Relaxed structures from a DFT study of an O dangling bond (backed by one Si) near the interface of SiO2 on Si0.75Ge0.25(110) strained to Si

They can include metastable forms and reference structures, such as a clean host or a free molecule. Learned potentials proposed many of the starting structures, and made any amorphous part.

A reaction's end (Ge24H8O73Si128), relaxed in r2SCAN:
233
Lattice="10.8886 0 0 0 11.5491 0 -0.1192 0.8476 31.2664" pbc="T T T"
Si 1.499 0.331 0.619
Si 7.938 2.165 0.633
Si 1.509 4.098 0.553
Si 7.972 6.084 0.631
Si 1.467 7.907 0.649
Si 2.862 6.041 0.678
Si 2.73 9.889 0.702
Si 2.906 2.21 0.777
Si 6.689 4.14 0.835
Si 6.717 8.042 0.84
Si 8.079 9.943 0.803
Si 6.635 0.221 0.851
Si 0.009 0.308 2.504
Si 9.499 2.207 2.455
Si 0.022 4.125 2.46
Si 9.5 6.03 2.464
Ge 0.02 7.957 2.568
Si 9.544 9.93 2.618
Si 4.031 6.053 2.71
Si 3.992 9.91 2.691
Si 5.352 0.252 2.781
Si 4.052 2.187 2.79
Ge 5.407 4.129 2.808
Ge 5.399 8 2.791
Si 1.242 0.275 4.54
Si 8.164 2.198 4.463
Si 1.288 4.164 4.491
Si 8.204 6.048 4.492
Si 6.789 0.293 4.615
Ge 2.617 2.204 4.645
Si 2.671 6.051 4.601
Si 1.302 7.948 4.607
Ge 2.647 9.906 4.633
Ge 8.188 9.908 4.599
Si 6.86 4.134 4.656
Si 6.827 7.95 4.668
Si 10.854 0.249 6.507
Ge 9.469 2.173 6.477
Ge -0.018 4.154 6.493
Si 4.083 6.046 6.502
Si 9.499 6.091 6.464
Si -0.023 7.983 6.547
Si 5.46 0.261 6.557
Ge 4.079 2.211 6.59
Si 5.473 4.148 6.553
Si 5.436 7.975 6.568
Si 4.084 9.902 6.56
Si 9.514 9.893 6.577
Ge 8.126 6.065 8.421
Ge 1.347 0.27 8.469
Si 6.793 0.269 8.487
Si 2.704 2.224 8.53
Si 8.128 2.193 8.464
Si 1.337 4.11 8.478
Si 6.777 4.105 8.49
Ge 2.72 6.053 8.471
Si 1.34 7.998 8.474
Si 6.751 8.009 8.522
Si 2.74 9.877 8.498
Si 8.148 9.901 8.495
Si 9.491 2.19 10.39
Si -0.01 4.089 10.406
Si 4.079 6.087 10.428
Ge 9.545 6.065 10.397
Si 0.019 8.021 10.429
Si 9.515 9.902 10.411
Si -0.032 11.822 10.436
Ge 5.408 11.818 10.442
Si 4.014 2.204 10.464
Ge 5.419 4.127 10.457
Si 5.432 7.989 10.477
Si 4.038 9.865 10.467
Si 8.136 2.194 12.32
Si 1.321 4.104 12.348
Si 2.681 2.19 12.394
Si 6.785 4.096 12.411
Ge 2.68 6.067 12.351
Ge 8.137 6.056 12.385
Si 1.311 8.022 12.404
Si 6.747 7.995 12.435
Si 2.711 9.902 12.417
Ge 8.165 9.901 12.384
Si 1.347 11.807 12.358
Si 6.778 11.836 12.399
Si 4.058 2.174 14.304
Ge 9.523 2.218 14.251
Si 5.428 4.074 14.331
Si 0.011 4.154 14.293
Ge 4.103 6.068 14.331
Si 9.532 6.066 14.309
Ge 0.019 11.783 14.348
Si 5.421 11.828 14.32
Si -0.025 7.983 14.352
Si 5.43 8.035 14.397
Si 4.035 9.921 14.389
Si 9.489 9.868 14.373
Si 1.458 4.1 16.15
Ge 8.085 6.054 16.203
Si 2.78 2.169 16.263
Ge 8.205 2.194 16.27
Si 6.745 4.092 16.267
Si 2.73 6.036 16.264
Si 8.08 9.912 16.258
Si 6.757 11.83 16.252
Si 1.354 11.85 16.34
Ge 1.31 7.976 16.36
Si 6.697 8.02 16.393
Si 2.714 9.926 16.378
Si 0.195 4.19 18.07
Si 9.525 5.94 18.061
Si 4.116 2.183 18.216
Si 9.667 2.326 18.182
Si 5.447 4.11 18.236
Si 4.039 5.991 18.201
Si 10.664 7.982 18.242
Si 9.409 9.974 18.169
Si 5.457 11.801 18.212
Si -0.032 11.813 18.269
Si 5.29 7.948 18.37
Si 4.006 9.979 18.382
H 3.194 2.17 19.392
O 8.628 2.755 19.391
O 8.606 5.509 19.368
O 1.066 4.315 19.482
O 6.442 11.742 19.534
O 6.388 4.113 19.6
O 3.111 5.987 19.56
O 8.522 10.099 19.56
O 0.855 11.586 19.64
O 6.088 7.676 19.809
O 3.136 10.287 19.763
Si 7.967 4.132 19.943
Si 1.915 5.334 20.42
Si 0.277 7.931 20.519
Si 7.428 10.864 20.464
Si 1.781 10.653 20.59
O 0.993 6.538 20.971
O 1.094 9.249 21.002
H 9.844 7.972 21.172
Si 6.097 8.203 21.334
O 6.643 9.726 21.308
O 8.273 4.129 21.504
O 8.099 11.894 21.512
O 2.508 4.533 21.679
O 4.615 8.244 22.007
O 1.978 11.464 21.965
O 6.97 7.225 22.31
O 3.112 2.119 22.578
O 4.967 4.002 22.578
Si 3.371 3.707 22.739
Si 7.715 0.847 23.002
O 6.622 2.028 22.991
Si 8.735 4.609 22.954
O 9.18 6.175 23.014
Si 2.108 0.995 23.161
H 0.962 7.913 23.364
O 9.988 3.739 23.458
Si 8.093 7.287 23.493
O 0.73 1.703 23.639
Si 6.097 3.423 23.601
H 0.473 7.392 23.565
Si 4.436 8.361 23.615
O 8.41 8.88 23.664
O 9.05 1.294 23.766
O 7.384 4.38 23.839
O 7.029 11.185 23.79
O 3.187 9.297 23.992
Si 10.231 2.304 24.178
O 4.116 6.885 24.22
O 2.95 4.069 24.272
O 5.81 8.955 24.253
Si 7.226 9.731 24.418
O 2.724 11.809 24.473
H 0.37 9.293 24.78
O 0.791 10.15 24.871
O 5.352 3.265 25.041
Si 2.396 10.305 24.989
O 7.827 6.86 25.055
Si 3.913 3.809 25.56
O 10.139 2.544 25.786
Si 3.626 6.707 25.759
O 2.023 6.946 25.881
O 7.591 9.94 25.979
O 10.299 7.164 26.124
O 9.08 4.891 26.335
O 4.04 5.243 26.311
Si 8.819 6.487 26.287
H 6.669 0.725 26.49
O 3.269 2.702 26.526
O 2.879 10.045 26.518
O 4.385 7.861 26.586
Si 0.81 7.047 26.94
Si 9.471 3.447 26.953
Si 6.773 10.909 27.006
O 5.316 10.286 27.217
Si 4.078 9.284 27.295
O 8.134 2.807 27.618
O 8.147 7.053 27.639
O 1.381 1.327 27.791
O 0.859 5.784 27.921
O 1.018 8.331 27.885
Si 2.655 2.301 27.951
O 10.481 3.591 28.214
O 7.488 10.908 28.455
O 9.874 12.053 28.553
O 2.179 3.651 28.719
O 9.69 9.45 28.711
Si 0.79 4.472 28.836
O 3.742 1.502 28.851
O 7.393 4.962 28.923
O 3.849 8.885 28.852
Si 7.461 3.362 28.986
Si 7.434 6.561 28.995
Si 0.548 12.145 28.963
O 5.936 2.853 29.073
O 5.925 7.153 29.082
Si 0.365 9.203 29.059
O 1.12 10.636 29.134
Si 8.944 10.836 29.098
Si 4.808 2.078 29.919
Si 4.768 7.993 29.852
O 8.314 2.916 30.304
O 8.325 6.992 30.293
O 0.672 1.355 30.392
O 0.543 4.859 30.387
O 0.484 8.526 30.52
O 3.789 6.98 30.656
O 8.877 10.923 30.706
O 5.524 0.916 30.784
H 3.56 10.754 30.832
O 4.008 3.066 30.921
O 5.516 9.008 30.862
H 5.596 5.036 30.984

A reaction's end (Ge24H8O73Si128), relaxed in r2SCAN:
233
Lattice="10.8886 0 0 0 11.5491 0 -0.1192 0.8476 31.2664" pbc="T T T"
Si 1.5 0.331 0.619
Si 7.939 2.166 0.633
Si 1.51 4.099 0.553
Si 7.973 6.085 0.631
Si 1.468 7.907 0.649
Si 2.863 6.042 0.678
Si 2.731 9.889 0.701
Si 2.906 2.21 0.777
Si 6.689 4.141 0.834
Si 6.717 8.042 0.839
Si 8.079 9.944 0.803
Si 6.636 0.222 0.851
Si 0.01 0.309 2.504
Si 9.5 2.207 2.455
Si 0.022 4.126 2.46
Si 9.501 6.031 2.463
Ge 0.021 7.957 2.568
Si 9.544 9.93 2.618
Si 4.032 6.053 2.71
Si 3.993 9.911 2.691
Si 5.353 0.253 2.781
Si 4.052 2.187 2.79
Ge 5.408 4.129 2.808
Ge 5.399 8.001 2.79
Si 1.243 0.275 4.54
Si 8.164 2.198 4.463
Si 1.289 4.164 4.491
Si 8.205 6.049 4.492
Si 6.789 0.294 4.615
Ge 2.617 2.204 4.645
Si 2.672 6.052 4.601
Si 1.303 7.949 4.607
Ge 2.648 9.906 4.633
Ge 8.189 9.908 4.599
Si 6.861 4.134 4.656
Si 6.828 7.951 4.668
Si 10.854 0.249 6.507
Ge 9.47 2.174 6.477
Ge -0.017 4.155 6.493
Si 4.084 6.047 6.502
Si 9.5 6.092 6.464
Si -0.023 7.984 6.547
Si 5.461 0.262 6.557
Ge 4.079 2.212 6.59
Si 5.473 4.148 6.553
Si 5.437 7.976 6.568
Si 4.084 9.903 6.559
Si 9.515 9.894 6.577
Ge 8.127 6.066 8.421
Ge 1.348 0.271 8.469
Si 6.793 0.269 8.487
Si 2.705 2.224 8.53
Si 8.129 2.193 8.464
Si 1.338 4.111 8.478
Si 6.777 4.106 8.49
Ge 2.72 6.054 8.471
Si 1.341 7.999 8.474
Si 6.752 8.009 8.522
Si 2.741 9.878 8.498
Si 8.149 9.902 8.495
Si 9.492 2.191 10.39
Si -0.009 4.09 10.406
Si 4.08 6.088 10.428
Ge 9.545 6.065 10.397
Si 0.02 8.022 10.429
Si 9.516 9.903 10.411
Si -0.031 11.823 10.436
Ge 5.409 11.818 10.442
Si 4.015 2.205 10.464
Ge 5.42 4.128 10.457
Si 5.433 7.99 10.477
Si 4.039 9.866 10.467
Si 8.137 2.195 12.32
Si 1.322 4.105 12.348
Si 2.682 2.191 12.394
Si 6.785 4.097 12.411
Ge 2.681 6.067 12.351
Ge 8.138 6.056 12.385
Si 1.312 8.023 12.404
Si 6.747 7.995 12.435
Si 2.712 9.902 12.416
Ge 8.166 9.902 12.384
Si 1.348 11.808 12.358
Si 6.779 11.837 12.399
Si 4.059 2.175 14.304
Ge 9.524 2.219 14.251
Si 5.429 4.075 14.331
Si 0.012 4.155 14.293
Ge 4.104 6.069 14.331
Si 9.533 6.067 14.309
Ge 0.02 11.784 14.348
Si 5.422 11.829 14.32
Si -0.024 7.984 14.352
Si 5.431 8.035 14.397
Si 4.036 9.922 14.389
Si 9.49 9.869 14.373
Si 1.46 4.101 16.15
Ge 8.086 6.055 16.204
Si 2.781 2.17 16.263
Ge 8.206 2.194 16.27
Si 6.746 4.093 16.267
Si 2.731 6.037 16.264
Si 8.081 9.913 16.258
Si 6.758 11.831 16.252
Si 1.355 11.851 16.34
Ge 1.311 7.976 16.36
Si 6.698 8.021 16.393
Si 2.715 9.927 16.378
Si 0.196 4.19 18.069
Si 9.527 5.941 18.061
Si 4.117 2.183 18.216
Si 9.668 2.327 18.181
Si 5.449 4.111 18.236
Si 4.04 5.991 18.201
Si 10.665 7.983 18.242
Si 9.41 9.975 18.169
Si 5.458 11.802 18.212
Si -0.031 11.814 18.269
Si 5.29 7.949 18.37
Si 4.008 9.98 18.382
H 3.195 2.171 19.392
O 8.63 2.755 19.391
O 8.608 5.509 19.369
O 1.067 4.315 19.482
O 6.443 11.742 19.534
O 6.389 4.114 19.6
O 3.113 5.986 19.561
O 8.524 10.1 19.56
O 0.856 11.586 19.64
O 6.089 7.677 19.809
O 3.137 10.288 19.763
Si 7.968 4.132 19.943
Si 1.917 5.334 20.42
Si 0.278 7.932 20.519
Si 7.429 10.865 20.464
Si 1.782 10.653 20.59
O 0.994 6.539 20.969
O 1.096 9.25 21.002
H 9.845 7.973 21.173
Si 6.097 8.204 21.334
O 6.644 9.727 21.308
O 8.274 4.129 21.504
O 8.099 11.895 21.512
O 2.508 4.533 21.68
O 4.616 8.245 22.007
O 1.979 11.465 21.965
O 6.97 7.225 22.31
O 3.112 2.12 22.579
O 4.967 4.003 22.579
Si 3.371 3.708 22.74
Si 7.715 0.848 23.002
O 6.62 2.028 22.99
Si 8.736 4.609 22.954
O 9.18 6.175 23.014
Si 2.108 0.995 23.162
H 0.967 7.904 23.367
O 9.99 3.74 23.459
Si 8.093 7.287 23.494
O 0.729 1.703 23.638
Si 6.097 3.423 23.601
H 0.472 7.388 23.565
Si 4.436 8.362 23.615
O 8.41 8.88 23.664
O 9.049 1.297 23.767
O 7.384 4.38 23.839
O 7.03 11.186 23.789
O 3.187 9.298 23.992
Si 10.231 2.306 24.178
O 4.117 6.885 24.22
O 2.95 4.07 24.273
O 5.81 8.955 24.253
Si 7.226 9.732 24.418
O 2.723 11.81 24.474
H 0.37 9.292 24.784
O 0.792 10.15 24.873
O 5.352 3.265 25.041
Si 2.396 10.305 24.99
O 7.828 6.86 25.055
Si 3.913 3.81 25.56
O 10.14 2.545 25.786
Si 3.627 6.708 25.76
O 2.024 6.947 25.882
O 7.592 9.941 25.979
O 10.3 7.164 26.123
O 9.08 4.892 26.335
O 4.041 5.244 26.312
Si 8.819 6.488 26.287
H 6.667 0.726 26.489
O 3.27 2.703 26.526
O 2.881 10.046 26.519
O 4.387 7.862 26.585
Si 0.811 7.048 26.941
Si 9.472 3.447 26.953
Si 6.773 10.911 27.006
O 5.318 10.285 27.22
Si 4.079 9.285 27.296
O 8.134 2.807 27.618
O 8.148 7.053 27.639
O 1.382 1.327 27.791
O 0.86 5.785 27.922
O 1.018 8.332 27.885
Si 2.656 2.301 27.952
O 10.481 3.592 28.214
O 7.489 10.912 28.455
O 9.875 12.054 28.553
O 2.18 3.651 28.719
O 9.69 9.451 28.711
Si 0.79 4.473 28.836
O 3.743 1.502 28.851
O 7.394 4.962 28.923
O 3.849 8.884 28.852
Si 7.461 3.363 28.986
Si 7.434 6.561 28.995
Si 0.549 12.146 28.963
O 5.937 2.853 29.073
O 5.926 7.154 29.082
Si 0.365 9.204 29.059
O 1.121 10.637 29.134
Si 8.944 10.838 29.098
Si 4.809 2.079 29.92
Si 4.769 7.993 29.852
O 8.315 2.917 30.304
O 8.326 6.993 30.292
O 0.673 1.355 30.392
O 0.543 4.86 30.388
O 0.485 8.527 30.52
O 3.79 6.98 30.657
O 8.877 10.925 30.706
O 5.524 0.917 30.785
H 3.561 10.754 30.831
O 4.008 3.067 30.921
O 5.516 9.009 30.861
H 5.597 5.037 30.984

A reaction's end (Ge24H8O73Si128), relaxed in r2SCAN:
233
Lattice="10.8886 0 0 0 11.5491 0 -0.1192 0.8476 31.2664" pbc="T T T"
Si 1.51 0.336 0.644
Si 7.935 2.164 0.635
Si 1.505 4.1 0.551
Si 7.966 6.085 0.625
Si 1.464 7.908 0.639
Si 2.857 6.041 0.681
Si 2.73 9.888 0.706
Si 2.91 2.218 0.786
Si 6.686 4.14 0.834
Si 6.701 8.037 0.838
Si 8.062 9.937 0.815
Si 6.628 0.223 0.853
Si 0.004 0.309 2.513
Si 9.495 2.207 2.457
Si 0.017 4.126 2.458
Si 9.494 6.032 2.459
Ge 0.015 7.957 2.561
Si 9.538 9.93 2.622
Si 4.025 6.053 2.714
Si 3.99 9.91 2.696
Si 5.348 0.254 2.784
Si 4.054 2.192 2.797
Ge 5.409 4.134 2.81
Ge 5.392 7.998 2.793
Si 1.239 0.276 4.546
Si 8.161 2.199 4.466
Si 1.283 4.165 4.491
Si 8.203 6.051 4.492
Si 6.786 0.294 4.617
Ge 2.613 2.206 4.648
Si 2.665 6.051 4.604
Si 1.297 7.949 4.604
Ge 2.643 9.906 4.635
Ge 8.185 9.908 4.604
Si 6.859 4.137 4.659
Si 6.824 7.95 4.668
Si 10.851 0.25 6.511
Ge 9.466 2.175 6.48
Ge -0.021 4.155 6.495
Si 4.08 6.048 6.504
Si 9.497 6.093 6.464
Si -0.025 7.985 6.547
Si 5.457 0.262 6.559
Ge 4.076 2.213 6.592
Si 5.47 4.15 6.554
Si 5.433 7.976 6.568
Si 4.081 9.903 6.561
Si 9.512 9.894 6.581
Ge 8.124 6.067 8.422
Ge 1.345 0.272 8.472
Si 6.79 0.27 8.489
Si 2.702 2.225 8.533
Si 8.125 2.194 8.467
Si 1.335 4.111 8.48
Si 6.774 4.107 8.492
Ge 2.717 6.054 8.474
Si 1.338 8 8.475
Si 6.749 8.01 8.522
Si 2.738 9.879 8.5
Si 8.145 9.902 8.497
Si 9.489 2.191 10.393
Si -0.012 4.09 10.409
Si 4.077 6.089 10.43
Ge 9.544 6.066 10.398
Si 0.018 8.023 10.431
Si 9.514 9.904 10.413
Si -0.034 11.824 10.438
Ge 5.407 11.819 10.445
Si 4.013 2.206 10.466
Ge 5.418 4.129 10.459
Si 5.43 7.991 10.476
Si 4.036 9.867 10.469
Si 8.135 2.196 12.323
Si 2.68 2.191 12.396
Si 1.32 4.105 12.351
Si 6.784 4.098 12.413
Ge 2.678 6.068 12.354
Ge 8.137 6.057 12.385
Si 1.309 8.023 12.408
Si 6.746 7.996 12.432
Si 2.709 9.904 12.418
Ge 8.164 9.902 12.387
Si 1.345 11.809 12.358
Si 6.778 11.838 12.401
Si 4.059 2.175 14.306
Ge 9.523 2.22 14.255
Si 5.428 4.076 14.333
Si 0.012 4.156 14.298
Ge 4.101 6.07 14.334
Si 9.533 6.067 14.309
Ge 0.019 11.784 14.348
Si 5.421 11.829 14.323
Si -0.024 7.984 14.357
Si 5.428 8.036 14.39
Si 4.033 9.923 14.39
Si 9.489 9.869 14.375
Si 1.459 4.103 16.157
Ge 8.083 6.057 16.2
Si 2.779 2.171 16.264
Ge 8.205 2.197 16.274
Si 6.743 4.094 16.27
Si 2.731 6.039 16.27
Si 8.083 9.912 16.262
Si 6.76 11.831 16.254
Si 1.356 11.85 16.337
Ge 1.309 7.976 16.369
Si 6.696 8.021 16.382
Si 2.716 9.925 16.382
Si 0.193 4.197 18.075
Si 9.521 5.944 18.058
Si 4.115 2.182 18.216
Si 9.669 2.329 18.186
Si 5.444 4.111 18.24
Si 4.037 5.994 18.211
Si 9.415 9.97 18.173
Si 5.459 11.803 18.212
Si 10.669 7.976 18.259
Si -0.031 11.814 18.264
Si 5.301 7.946 18.362
Si 4.014 9.976 18.384
H 3.192 2.169 19.392
O 8.631 2.756 19.397
O 8.6 5.509 19.361
O 1.05 4.34 19.494
O 6.448 11.749 19.532
O 6.386 4.108 19.602
O 3.106 5.994 19.569
O 8.53 10.105 19.564
O 0.865 11.586 19.628
O 6.141 7.677 19.777
O 3.142 10.28 19.764
Si 7.966 4.133 19.942
Si 1.914 5.343 20.437
Si 0.283 7.929 20.544
Si 7.43 10.868 20.462
Si 1.784 10.652 20.584
O 1.011 6.549 21.018
O 1.092 9.257 21.003
H 9.848 7.972 21.193
Si 6.142 8.186 21.308
O 6.639 9.728 21.298
O 8.271 4.143 21.503
O 8.096 11.894 21.518
O 2.51 4.514 21.678
O 4.661 8.17 21.978
O 1.978 11.475 21.951
O 7.045 7.23 22.273
O 3.111 2.111 22.611
O 4.966 3.998 22.582
Si 3.371 3.703 22.748
Si 7.706 0.843 23.006
O 6.616 2.025 22.996
Si 8.742 4.617 22.952
O 9.219 6.171 23.025
Si 2.099 0.981 23.165
O 9.992 3.731 23.441
Si 8.144 7.301 23.482
O 0.713 1.677 23.649
Si 6.101 3.426 23.604
Si 4.478 8.312 23.582
O 8.442 8.899 23.658
O 9.038 1.293 23.777
O 7.39 4.38 23.837
O 7.024 11.177 23.794
O 3.272 9.3 23.93
Si 10.221 2.308 24.173
O 4.134 6.854 24.214
O 5.849 8.902 24.225
O 2.951 4.073 24.278
Si 7.234 9.716 24.405
O 2.676 11.764 24.474
O 0.889 9.77 24.735
Si 2.423 10.226 24.94
O 5.356 3.265 25.044
O 7.838 6.875 25.037
H 0.192 10.181 25.252
Si 3.915 3.804 25.564
O 10.137 2.554 25.783
Si 3.632 6.693 25.752
O 2.032 6.937 25.863
H 9.676 11.016 25.943
O 7.577 9.924 25.975
O 10.291 7.153 26.128
H 10.174 11.527 26.155
O 9.051 4.89 26.319
O 4.043 5.234 26.321
Si 8.812 6.491 26.277
O 3.266 2.689 26.519
O 2.891 10.022 26.485
H 6.65 12.259 26.474
O 4.398 7.847 26.574
Si 9.467 3.461 26.948
Si 0.815 7.072 26.912
Si 6.762 10.9 27.003
O 5.315 10.269 27.237
Si 4.076 9.264 27.286
O 8.142 2.803 27.623
O 8.129 7.051 27.628
O 1.364 1.342 27.803
O 1.016 8.37 27.846
Si 2.648 2.31 27.95
O 0.879 5.83 27.93
O 10.485 3.629 28.198
O 7.497 10.924 28.442
O 9.87 12.082 28.608
O 2.181 3.67 28.702
O 9.698 9.473 28.697
Si 0.798 4.505 28.823
O 3.833 8.865 28.841
O 3.731 1.51 28.853
O 7.393 4.959 28.924
Si 7.462 3.359 28.987
Si 7.426 6.559 28.988
Si 0.373 9.216 29.044
Si 0.55 12.164 28.994
O 5.936 2.849 29.071
O 5.915 7.144 29.081
O 1.123 10.653 29.136
Si 8.941 10.846 29.111
Si 4.758 7.985 29.848
Si 4.803 2.082 29.919
O 8.312 2.913 30.308
O 8.317 6.998 30.285
O 0.689 1.373 30.416
O 0.548 4.867 30.381
O 0.497 8.527 30.499
O 3.785 6.974 30.66
O 8.86 10.9 30.716
O 5.516 0.918 30.785
H 3.557 10.76 30.834
O 4.005 3.072 30.921
O 5.505 9.006 30.854
H 5.592 5.032 30.984

A reaction's end (Ge24H8O73Si128), relaxed in r2SCAN:
233
Lattice="10.8886 0 0 0 11.5491 0 -0.1192 0.8476 31.2664" pbc="T T T"
Si 1.511 4.111 0.544
Si 1.503 0.338 0.635
Si 7.934 2.169 0.631
Si 7.966 6.088 0.627
Si 2.862 6.051 0.677
Si 1.463 7.914 0.651
Si 2.729 9.893 0.707
Si 2.907 2.219 0.776
Si 6.684 4.143 0.834
Si 6.702 8.04 0.842
Si 8.064 9.938 0.817
Si 6.631 0.225 0.851
Si 0.005 0.312 2.51
Si 9.496 2.211 2.454
Si 0.019 4.13 2.453
Si 9.495 6.034 2.461
Ge 0.016 7.96 2.569
Si 9.539 9.933 2.623
Si 4.026 6.056 2.712
Si 3.991 9.914 2.695
Si 5.348 0.259 2.781
Si 4.05 2.195 2.79
Ge 5.406 4.135 2.81
Ge 5.392 8.001 2.795
Si 1.239 0.279 4.545
Si 8.162 2.202 4.464
Si 1.283 4.167 4.488
Si 8.203 6.052 4.492
Si 6.786 0.298 4.615
Ge 2.613 2.208 4.645
Si 2.666 6.053 4.603
Si 1.299 7.951 4.609
Ge 2.644 9.909 4.635
Ge 8.185 9.912 4.604
Si 6.858 4.138 4.658
Si 6.825 7.953 4.669
Si 10.851 0.252 6.511
Ge 9.466 2.176 6.479
Ge -0.021 4.157 6.494
Si 4.08 6.049 6.503
Si 9.497 6.094 6.465
Si -0.026 7.986 6.55
Si 5.457 0.264 6.558
Ge 4.076 2.215 6.591
Si 5.47 4.151 6.554
Si 5.434 7.977 6.568
Si 4.082 9.905 6.561
Si 9.512 9.896 6.581
Ge 8.124 6.067 8.423
Ge 1.345 0.273 8.471
Si 6.79 0.271 8.488
Si 2.702 2.226 8.532
Si 8.125 2.195 8.467
Si 1.335 4.112 8.479
Si 6.774 4.108 8.492
Ge 2.718 6.055 8.473
Si 1.338 8.001 8.477
Si 6.749 8.01 8.522
Si 2.738 9.88 8.5
Si 8.146 9.903 8.498
Si 9.489 2.192 10.393
Si -0.011 4.09 10.409
Si 4.077 6.089 10.43
Ge 9.544 6.066 10.399
Si 0.018 8.023 10.432
Si 9.514 9.904 10.414
Si -0.034 11.824 10.438
Ge 5.407 11.819 10.445
Si 4.013 2.206 10.466
Ge 5.418 4.129 10.459
Si 5.43 7.991 10.476
Si 4.036 9.867 10.469
Si 8.135 2.195 12.323
Si 2.681 2.191 12.396
Si 1.32 4.104 12.352
Si 6.784 4.098 12.414
Ge 2.678 6.067 12.354
Ge 8.138 6.056 12.387
Si 1.309 8.023 12.409
Si 6.747 7.995 12.432
Si 2.709 9.903 12.418
Ge 8.164 9.902 12.388
Si 1.345 11.809 12.359
Si 6.778 11.838 12.401
Si 4.059 2.174 14.307
Ge 9.523 2.219 14.256
Si 5.428 4.075 14.334
Si 0.011 4.154 14.299
Ge 4.101 6.068 14.334
Si 9.532 6.065 14.312
Ge 0.019 11.784 14.35
Si 5.422 11.828 14.324
Si -0.025 7.983 14.358
Si 5.428 8.035 14.39
Si 4.034 9.922 14.389
Si 9.489 9.868 14.378
Si 1.459 4.101 16.158
Ge 8.083 6.055 16.204
Si 2.78 2.169 16.265
Ge 8.205 2.195 16.276
Si 6.743 4.092 16.272
Si 2.732 6.037 16.27
Si 8.082 9.911 16.266
Si 1.357 11.849 16.338
Si 6.758 11.829 16.257
Ge 1.309 7.974 16.368
Si 6.696 8.02 16.381
Si 2.716 9.923 16.381
Si 0.193 4.196 18.077
Si 9.521 5.941 18.064
Si 4.114 2.18 18.219
Si 9.67 2.326 18.187
Si 5.445 4.109 18.242
Si 4.039 5.991 18.21
Si 9.413 9.971 18.178
Si 5.456 11.799 18.215
Si 10.669 7.976 18.258
Si -0.03 11.811 18.265
Si 5.302 7.944 18.358
Si 4.011 9.971 18.384
H 3.19 2.168 19.393
O 8.631 2.751 19.397
O 8.605 5.504 19.371
O 1.051 4.34 19.496
O 6.442 11.742 19.536
O 6.388 4.107 19.605
O 3.107 5.993 19.568
O 8.534 10.112 19.572
O 0.862 11.579 19.631
O 6.145 7.676 19.773
O 3.135 10.266 19.764
Si 7.967 4.128 19.947
Si 1.919 5.339 20.438
Si 0.287 7.925 20.538
Si 7.427 10.869 20.47
Si 1.783 10.647 20.587
O 1.019 6.549 21.022
O 1.087 9.254 21.019
H 9.852 7.96 21.19
Si 6.144 8.181 21.304
O 6.644 9.722 21.303
O 8.27 4.128 21.509
O 8.081 11.9 21.527
O 2.519 4.509 21.676
O 4.661 8.163 21.972
O 1.983 11.472 21.951
O 7.041 7.217 22.268
O 3.121 2.105 22.615
O 4.972 3.994 22.592
Si 3.376 3.697 22.751
Si 7.706 0.842 23.022
O 6.597 2.008 23.032
Si 8.748 4.604 22.956
O 9.217 6.162 23.023
Si 2.098 0.981 23.166
O 10.007 3.737 23.445
Si 8.135 7.284 23.48
O 0.721 1.689 23.639
Si 6.1 3.422 23.622
Si 4.49 8.307 23.577
O 8.46 8.876 23.658
O 9.039 1.316 23.768
O 7.399 4.367 23.845
O 7.055 11.163 23.815
O 3.281 9.292 23.933
Si 10.232 2.31 24.179
O 4.136 6.852 24.213
O 5.868 8.89 24.205
O 2.946 4.074 24.276
Si 7.257 9.698 24.416
H 0.542 9.024 24.544
O 2.668 11.761 24.476
O 0.841 9.917 24.725
Si 2.416 10.226 24.93
O 7.838 6.863 25.039
O 5.351 3.291 25.064
Si 3.899 3.814 25.571
O 10.147 2.57 25.784
Si 3.627 6.71 25.75
O 2.025 6.994 25.846
H 10.124 11.05 25.822
O 7.563 9.869 25.992
O 10.303 7.173 26.115
H 9.855 11.625 26.204
O 9.078 4.905 26.332
O 4.002 5.247 26.33
Si 8.822 6.5 26.279
O 3.255 2.695 26.523
O 2.861 9.995 26.476
H 6.717 12.244 26.461
O 4.407 7.858 26.57
Si 0.819 7.064 26.922
Si 9.474 3.466 26.953
Si 6.772 10.884 26.995
O 5.289 10.314 27.196
Si 4.075 9.28 27.273
O 8.14 2.815 27.616
O 8.147 7.06 27.633
O 1.361 1.335 27.805
O 0.899 5.783 27.879
O 1.017 8.331 27.891
Si 2.646 2.298 27.953
O 10.482 3.617 28.215
O 7.479 10.89 28.45
O 9.853 12.073 28.611
O 2.183 3.652 28.721
O 9.69 9.457 28.705
O 3.737 1.5 28.848
Si 0.803 4.491 28.822
O 3.849 8.886 28.833
O 7.385 4.967 28.917
Si 7.458 3.367 28.982
Si 7.431 6.566 28.988
Si 0.536 12.154 28.985
O 5.935 2.851 29.067
O 5.923 7.161 29.076
Si 0.362 9.21 29.059
O 1.113 10.645 29.135
Si 8.93 10.831 29.109
Si 4.764 8 29.843
Si 4.806 2.078 29.914
O 8.309 2.925 30.303
O 8.32 6.997 30.288
O 0.677 1.364 30.41
O 0.557 4.895 30.37
O 0.48 8.535 30.522
O 3.784 6.991 30.65
O 8.854 10.892 30.716
O 5.523 0.917 30.781
H 3.556 10.76 30.835
O 4.007 3.066 30.918
O 5.509 9.015 30.857
H 5.589 5.039 30.985
